Simulation summary

* monoclinic ZrO2 (P21/c), Si on Zr's site next to Y on Zr's site, charge 0, spin 1/2, about C1 symmetry, nucleus: Zr with 7 O at 2.05 to 2.31 Å, 2.12 Å from the atom with the most spin: DD-PBE0 on HSE06 geometries (remark: a lower, rearranged state exists) ⁹¹Zr nuclear quadrupole coupling constant (NQCC) -29.0 MHz, site spin magnetisation (Voronoi-cell integration) -0.015 electrons
* HfZrO4 (Pc), Sc on Hf's site, polar orthorhombic phase, Hf and Zr in alternate (001) planes, charge 0, spin 1/2, about C1 symmetry, nucleus: Zr with 7 O at 2.02 to 2.27 Å, 2.27 Å from the atom with the most spin: DD-PBE0 on HSE06 geometries (remark: a lower, rearranged state exists) ⁹¹Zr nuclear quadrupole coupling constant (NQCC) -34.5 MHz, site spin magnetisation (Voronoi-cell integration) -0.010 electrons